Simulation summary

Formula; Space group; Case; Theory; Calculated band-gap energy [eV]
SrCa₄Au₂; -; (001)-oriented slab, about 8 Å thick (on the ordered crystal's own axes); DFT-HSE06; 0.00
Ca₂LaInSe₂S₂; P2/m; -; DFT-HSE06; 0.41
Ni₂Pd₂Au₃In₂; Cm; -; HSEsol; 0.00
Zr4PdAu; P4/mmm; (110) surface, 4.7 Å film; vdW-DF3-opt2; 0.00
Fe₄Pt₂Pd₃; C2/m; (100) slab, 16.0 Å film; DFT-HSE06; 0.00
K₂Na₂Ag₂SbBi; Pm; -; BEEF-vdW; 0.68
Tl₅F₃Br₂; C2/m; (010) slab, 8.6 Å film; DFT-HSE06; 3.69
Mg8SiGe3O16; Pm; -; PBE0; 6.41
SrCaAg; I4mm; (110) surface, 10.7 Å film; DFT-PBEsol; 0.00
Rh₂ZnGe; P4/mmm; -; DFT-HSE06; 0.00
Cu2InAlSe4; I-42m; (100) surface, 14.2 Å film; DFT-HSE06; 1.17
Ag₂HgGeSSe₃; Cm; (010) slab, 4.1 Å film; DFT-HSE06; 2.80